First-principles data

α-F4OU by DFT-r2SCAN → VB1–VB2 splitting 0.00 eV
aureolin (CoK3N6O12) by r²SCAN+U → VB1–VB2 splitting 0.00 eV
InSb3Se6 (space group P21/m) by r²SCAN+rVV10 → VB1–VB2 splitting 0.76 eV
Ba3AlSb3 (space group Cmce) by r²SCAN+rVV10 → VB1–VB2 splitting 0.00 eV
Li2Sb(CO3)(PO4) (space group P21/m) by DFT-r2SCAN → VB1–VB2 splitting 0.00 eV
cadmium zirconium fluoride Cd2ZrF8 (space group I-42m) by DFT-r2SCAN → VB1–VB2 splitting 0.05 eV
lanthanum magnesium manganese hydride LaMg2MnH8 (space group P-3m1) by DFT-r2SCAN → VB1–VB2 splitting 0.05 eV
silver copper aluminum telluride AgCuAl2Te4 (space group I-42m) by r²SCAN+rVV10 → VB1–VB2 splitting 0.00 eV
rubidium lead oxide Rb2Pb4O7 (space group P-1) by DFT-r2SCAN → VB1–VB2 splitting 0.06 eV
Li2AgInCl6 (space group R3) by DFT-r2SCAN → VB1–VB2 splitting 0.00 eV
La2O5Se (space group Pc) by DFT-r2SCAN → VB1–VB2 splitting 0.00 eV
C4H4BrN2O3Rb (space group P21/c) by r²SCAN+rVV10 → VB1–VB2 splitting 0.00 eV
O2STb2 (space group P-3m1) by DFT-r2SCAN → VB1–VB2 splitting 0.00 eV
barium zirconium sulfide Ba2ZrS4 (space group Pnma) by r²SCAN+rVV10 → VB1–VB2 splitting 0.00 eV
La2TeS2 (space group Immm) by r²SCAN+rVV10 → VB1–VB2 splitting 0.40 eV
KPPdS4 (space group P42/mnm) by r²SCAN+rVV10 → VB1–VB2 splitting 0.00 eV
RbLiTeO4 (space group I-4) by DFT-r2SCAN → VB1–VB2 splitting 0.00 eV
C9H10AgNO2 (space group P21) by r²SCAN+rVV10 → VB1–VB2 splitting 0.12 eV
C18H13N3O3 (space group P-1) by r²SCAN+rVV10 → VB1–VB2 splitting 0.25 eV
potassium zinc gallium fluoride KZnGaF6 (space group Imma) by DFT-r2SCAN → VB1–VB2 splitting 0.65 eV
strontium niobium oxide Sr4Nb2O9 (space group P-1) by DFT-r2SCAN → VB1–VB2 splitting 0.02 eV
barium magnesium hydride Ba2Mg3H10 (space group C2/m) by DFT-r2SCAN → VB1–VB2 splitting 0.01 eV
calcium cadmium oxide Ca9CdO10 (space group C2/m) by DFT-r2SCAN → VB1–VB2 splitting 0.00 eV
ruthenium bismuth iodide RuBi4I2 (space group I4/m) by r²SCAN+rVV10 → VB1–VB2 splitting 0.16 eV
lithium bismuth platinum oxide LiBiPt2O4 (space group P4/nmm) by DFT-r2SCAN → VB1–VB2 splitting 0.73 eV
Br2F6K3Sb (space group C2/m) by DFT-r2SCAN → VB1–VB2 splitting 0.27 eV
Sb4Se7Sn (space group P21/m) by r²SCAN+rVV10 → VB1–VB2 splitting 0.40 eV
BaSi2O2N2 (space group Cmc21) by DFT-r2SCAN → VB1–VB2 splitting 0.22 eV
thallium protactinium titanium oxide TlPaTiO5 (space group C2/c) by DFT-r2SCAN → VB1–VB2 splitting 0.33 eV
C15H14Cl2FNO3 (space group P-1) by r²SCAN+rVV10 → VB1–VB2 splitting 0.00 eV
Cd3SeTe2 (space group Cc) by r²SCAN+rVV10 → VB1–VB2 splitting 0.00 eV
Sr6CaZr(BO3)6 (space group R-3) by DFT-r2SCAN → VB1–VB2 splitting 0.00 eV